Calculations on C12H6N4O2S [P-1] with r²SCAN+rVV10 yield a m*_DOS (electrons) of 2.4 m_0, an effective density of states at the conduction band edge at room temperature of 9.3e+19 cm^-3, an energy offset of the second conduction band from the first of 0.10 eV, a hole effective mass of 9.7 m_0, a hole DOS effective mass of 5.6 m_0 and an effective density of states in the valence band at room temperature of 3.4e+20 cm^-3. With r2SCAN, we obtain for luzonite-type Ga3AlAs4 a m*_DOS (electrons) of 0.088 m_0, an effective density of states at the conduction band edge at room temperature of 6.6e+17 cm^-3, an energy offset of the second conduction band from the first of 0.41 eV, a hole effective mass of 0.40 m_0, a hole DOS effective mass of 1.4 m_0 and an effective density of states in the valence band at room temperature of 4.4e+19 cm^-3. With r²SCAN+rVV10, we obtain for RbCaZnBr5 [C2/c] a m*_DOS (electrons) of 0.41 m_0, an effective density of states at the conduction band edge at room temperature of 6.6e+18 cm^-3, an energy offset of the second conduction band from the first of 0.72 eV, a hole effective mass of 2.8 m_0, a hole DOS effective mass of 2.7 m_0 and an effective density of states in the valence band at room temperature of 1.1e+20 cm^-3. Calculations on Cs2Li2BaBr6 [C2/m] with r²SCAN+rVV10 yield a m*_DOS (electrons) of 0.42 m_0, an effective density of states at the conduction band edge at room temperature of 6.8e+18 cm^-3, an energy offset of the second conduction band from the first of 0.67 eV, a hole effective mass of 3.1 m_0, a hole DOS effective mass of 6.0 m_0 and an effective density of states in the valence band at room temperature of 3.7e+20 cm^-3. With r2SCAN, we obtain for KCrH4 [P-1] a m*_DOS (electrons) of 8.5 m_0, an effective density of states at the conduction band edge at room temperature of 6.3e+20 cm^-3, a separation between the lowest conduction band and the next one of the same spin of 0.02 eV, a hole effective mass of 12 m_0, a hole DOS effective mass of 16 m_0 and an effective density of states in the valence band at room temperature of 1.6e+21 cm^-3. With r²SCAN+U, we obtain for Fe7O8 [P-1] a m*_DOS (electrons) of 8.9 m_0, an effective density of states at the conduction band edge at room temperature of 6.7e+20 cm^-3, a separation between the lowest conduction band and the next one of the same spin of 0.00 eV, an energy separation to the opposite-spin conduction band minimum of 0.41 eV, a hole effective mass of 7.7 m_0 and a hole DOS effective mass of 5.2 m_0. Calculations on chopinite Mg3(PO4)2 [P21/c] with r2SCAN yield a m*_DOS (electrons) of 0.47 m_0, an effective density of states at the conduction band edge at room temperature of 8.2e+18 cm^-3, an energy offset of the second conduction band from the first of 1.44 eV, a hole effective mass of 7.4 m_0, a hole DOS effective mass of 14 m_0 and an effective density of states in the valence band at room temperature of 1.3e+21 cm^-3. With r²SCAN+rVV10, we obtain for MgHg3Cl8 [R-3m] a m*_DOS (electrons) of 0.39 m_0, an effective density of states at the conduction band edge at room temperature of 6.1e+18 cm^-3, an energy offset of the second conduction band from the first of 0.45 eV, a hole effective mass of 2.3 m_0, a hole DOS effective mass of 5.5 m_0 and an effective density of states in the valence band at room temperature of 3.3e+20 cm^-3. With r²SCAN+rVV10, we obtain for NaPbLaBr6 [P-31c] a m*_DOS (electrons) of 12 m_0, an effective density of states at the conduction band edge at room temperature of 1.1e+21 cm^-3, an energy offset of the second conduction band from the first of 0.00 eV, a hole effective mass of 0.77 m_0, a hole DOS effective mass of 0.71 m_0 and an effective density of states in the valence band at room temperature of 1.5e+19 cm^-3. With r2SCAN, we obtain for K3BiHg2O6 [C2/m] a m*_DOS (electrons) of 0.62 m_0, an effective density of states at the conduction band edge at room temperature of 1.2e+19 cm^-3, an energy offset of the second conduction band from the first of 2.37 eV, a hole effective mass of 2.8 m_0, a hole DOS effective mass of 4.7 m_0 and an effective density of states in the valence band at room temperature of 2.5e+20 cm^-3. With r²SCAN+rVV10, we obtain for K2AlCl4F [P4/mmm] a m*_DOS (electrons) of 0.51 m_0, an effective density of states at the conduction band edge at room temperature of 9.1e+18 cm^-3, an energy offset of the second conduction band from the first of 1.40 eV, a hole effective mass of 1.6 m_0, a hole DOS effective mass of 1.9 m_0 and an effective density of states in the valence band at room temperature of 6.7e+19 cm^-3. With r²SCAN+rVV10, we obtain for Rb2CePuS4 [P2/m] a m*_DOS (electrons) of 7.1 m_0, an effective density of states at the conduction band edge at room temperature of 4.8e+20 cm^-3, a separation between the lowest conduction band and the next one of the same spin of 0.00 eV, an energy separation to the opposite-spin conduction band minimum of 0.62 eV, a hole DOS effective mass of 15 m_0 and an effective density of states in the valence band at room temperature of 1.4e+21 cm^-3. Calculations on Cs2AgNdI6 [P-3m1] with r²SCAN+rVV10 yield a m*_DOS (electrons) of 1.6 m_0, an effective density of states at the conduction band edge at room temperature of 5.1e+19 cm^-3, an energy offset of the second conduction band from the first of 0.33 eV, a hole effective mass of 1.7 m_0, a hole DOS effective mass of 6.8 m_0 and an effective density of states in the valence band at room temperature of 4.4e+20 cm^-3. With r²SCAN+rVV10, we obtain for RbNbCl6 [R-3] a m*_DOS (electrons) of 7.3 m_0, an effective density of states at the conduction band edge at room temperature of 5e+20 cm^-3, an energy offset of the second conduction band from the first of 0.05 eV, a hole effective mass of 5.3 m_0, a hole DOS effective mass of 16 m_0 and an effective density of states in the valence band at room temperature of 1.6e+21 cm^-3. With r2SCAN, we obtain for HgAsP [P1] a m*_DOS (electrons) of 0.63 m_0, an effective density of states at the conduction band edge at room temperature of 1.3e+19 cm^-3, an energy offset of the second conduction band from the first of 0.76 eV, a hole effective mass of 0.47 m_0, a hole DOS effective mass of 1.2 m_0 and an effective density of states in the valence band at room temperature of 3.2e+19 cm^-3. With r²SCAN+U, we obtain for V2O2F3 [P-1] a m*_DOS (electrons) of 6.6 m_0, an effective density of states at the conduction band edge at room temperature of 4.2e+20 cm^-3, a separation between the lowest conduction band and the next one of the same spin of 0.00 eV, an energy separation to the opposite-spin conduction band minimum of 1.15 eV, a hole effective mass of 4.0 m_0 and a hole DOS effective mass of 2.8 m_0. With r2SCAN, we obtain for rock-salt CuCl a m*_DOS (electrons) of 0.28 m_0, an effective density of states at the conduction band edge at room temperature of 3.7e+18 cm^-3, a hole effective mass of 1.1 m_0, a hole DOS effective mass of 8.8 m_0, an effective density of states in the valence band at room temperature of 6.5e+20 cm^-3 and an energy separation ΔE to the next valence band of 0.00 eV. When CuCl (F-43m) is measured, the hole mass is 1.8 m_e (single crystal). Calculations on Cs3CeF7 [Cm] with r2SCAN yield a m*_DOS (electrons) of 43 m_0, an effective density of states at the conduction band edge at room temperature of 7e+21 cm^-3, an energy offset of the second conduction band from the first of 0.11 eV, a hole effective mass of 45 m_0, a hole DOS effective mass of 28 m_0 and an effective density of states in the valence band at room temperature of 3.8e+21 cm^-3. With r2SCAN, we obtain for Y2CuO4 [Cmce] a m*_DOS (electrons) of 3.8 m_0, an effective density of states at the conduction band edge at room temperature of 1.8e+20 cm^-3, a separation between the lowest conduction band and the next one of the same spin of 4.10 eV, a hole effective mass of 0.72 m_0, a hole DOS effective mass of 2.9 m_0 and an effective density of states in the valence band at room temperature of 1.2e+20 cm^-3. With r2SCAN, we obtain for CsLa(SeO4)2 [P-3] a m*_DOS (electrons) of 0.74 m_0, an effective density of states at the conduction band edge at room temperature of 1.6e+19 cm^-3, an energy offset of the second conduction band from the first of 0.56 eV, a hole effective mass of 5.2 m_0, a hole DOS effective mass of 8.8 m_0 and an effective density of states in the valence band at room temperature of 6.5e+20 cm^-3. Calculations on K4BeP2 [R-3m] with r²SCAN+rVV10 yield a m*_DOS (electrons) of 0.33 m_0, an effective density of states at the conduction band edge at room temperature of 4.7e+18 cm^-3, an energy offset of the second conduction band from the first of 1.71 eV, a hole effective mass of 4.6 m_0, a hole DOS effective mass of 15 m_0 and an effective density of states in the valence band at room temperature of 1.4e+21 cm^-3. Calculations on Ruddlesden–Popper Nd2Ti2O5S2 with r2SCAN yield a m*_DOS (electrons) of 2.1 m_0, an effective density of states at the conduction band edge at room temperature of 7.4e+19 cm^-3, an energy offset of the second conduction band from the first of 0.02 eV, a hole effective mass of 0.70 m_0, a hole DOS effective mass of 2.4 m_0 and an effective density of states in the valence band at room temperature of 9.4e+19 cm^-3. With r²SCAN+U, we obtain for Zn3CoFe8O16 [P-4m2] a m*_DOS (electrons) of 2.4 m_0, an effective density of states at the conduction band edge at room temperature of 9.3e+19 cm^-3, a separation between the lowest conduction band and the next one of the same spin of 0.04 eV, a hole effective mass of 2.0 m_0, a hole DOS effective mass of 2.2 m_0 and an effective density of states in the valence band at room temperature of 8.3e+19 cm^-3. With r²SCAN+rVV10, we obtain for Tl2ScInBr6 [R-3] a m*_DOS (electrons) of 0.97 m_0, an effective density of states at the conduction band edge at room temperature of 2.4e+19 cm^-3, an energy offset of the second conduction band from the first of 0.23 eV, a hole effective mass of 1.6 m_0, a hole DOS effective mass of 3.5 m_0 and an effective density of states in the valence band at room temperature of 1.6e+20 cm^-3. Calculations on Tl3MnSb2S6 [P-1] with r2SCAN yield a m*_DOS (electrons) of 1.9 m_0, an effective density of states at the conduction band edge at room temperature of 6.7e+19 cm^-3, a separation between the lowest conduction band and the next one of the same spin of 0.98 eV, a hole effective mass of 0.83 m_0, a hole DOS effective mass of 1.6 m_0 and an effective density of states in the valence band at room temperature of 5e+19 cm^-3. Calculations on cubic pyrochlore Cd2Nb2O7 with r2SCAN yield a m*_DOS (electrons) of 0.37 m_0, an effective density of states at the conduction band edge at room temperature of 5.5e+18 cm^-3, an energy offset of the second conduction band from the first of 0.85 eV, a hole effective mass of 2.0 m_0, a hole DOS effective mass of 14 m_0 and an effective density of states in the valence band at room temperature of 1.4e+21 cm^-3. With r2SCAN, we obtain for NbAsO4 [P21] a m*_DOS (electrons) of 2.7 m_0, an effective density of states at the conduction band edge at room temperature of 1.1e+20 cm^-3, an energy offset of the second conduction band from the first of 0.35 eV, a hole effective mass of 4.0 m_0, a hole DOS effective mass of 6.2 m_0 and an effective density of states in the valence band at room temperature of 3.9e+20 cm^-3. Calculations on Rb2Ac2PaS6 [C2/m] with r²SCAN+rVV10 yield a m*_DOS (electrons) of 4.9 m_0, an effective density of states at the conduction band edge at room temperature of 2.7e+20 cm^-3, a separation between the lowest conduction band and the next one of the same spin of 0.00 eV, an energy separation to the opposite-spin conduction band minimum of 0.11 eV, a hole DOS effective mass of 11 m_0 and an effective density of states in the valence band at room temperature of 9.6e+20 cm^-3. Calculations on β-KrF2 with r²SCAN+rVV10 yield a m*_DOS (electrons) of 8.3 m_0, an effective density of states at the conduction band edge at room temperature of 6e+20 cm^-3, an energy offset of the second conduction band from the first of 0.00 eV, a hole effective mass of 2.2 m_0, a hole DOS effective mass of 2.4 m_0 and an effective density of states in the valence band at room temperature of 9.4e+19 cm^-3. Calculations on Fr2AgF4 [Cmce] with r2SCAN yield a m*_DOS (electrons) of 8.4 m_0, an effective density of states at the conduction band edge at room temperature of 6.1e+20 cm^-3, a separation between the lowest conduction band and the next one of the same spin of 0.00 eV, an energy separation to the opposite-spin conduction band minimum of 2.99 eV, a hole effective mass of 1.5 m_0 and a hole DOS effective mass of 1.8 m_0. With r2SCAN, we obtain for MgZrMoO6 [P42nm] a m*_DOS (electrons) of 4.7 m_0, an effective density of states at the conduction band edge at room temperature of 2.6e+20 cm^-3, an energy offset of the second conduction band from the first of 0.14 eV, a hole effective mass of 2.1 m_0, a hole DOS effective mass of 2.1 m_0 and an effective density of states in the valence band at room temperature of 7.7e+19 cm^-3. Calculations on Cs2Li2SrBr6 [C2/m] with r²SCAN+rVV10 yield a m*_DOS (electrons) of 0.39 m_0, an effective density of states at the conduction band edge at room temperature of 6e+18 cm^-3, an energy offset of the second conduction band from the first of 0.82 eV, a hole effective mass of 2.6 m_0, a hole DOS effective mass of 4.8 m_0 and an effective density of states in the valence band at room temperature of 2.6e+20 cm^-3.